Simulation summary

With PBEsol, we obtain for β-manganese dioxide (100) (P42/mnm, #136) (6.7 Å film) (remark: not the ground state) a net magnetic moment μ of 1.0 Bohr magnetons per atom.

Calculations on Sr2CoReO6 (I4/m) with PBE (remark: not the ground state) yield a net magnetic moment μ of 0.2 Bohr magnetons per atom.

Measurements on Ni (phase not stated) find a saturation moment per atom of 0.62 μB (total moment, spin plus orbital). Calculations on hcp nickel (P63/mmc, #194) with r2SCAN yield a net magnetic moment μ of 0.7 Bohr magnetons per atom.

With LDA, we obtain for an ultrathin sheet of MnFeSSe (Pmm2, #25) (2 layers) (remark: doubtful: the cells may be in different spin or electronic states, so their differences needn't come from the stated change) a net magnetic moment μ of 0.2 Bohr magnetons per atom.